{"compound": "Sb3AsO6", "space_group": "P21", "system": "(010) surface", "method": "r²SCAN", "surface energy [J/m2]": 0.0}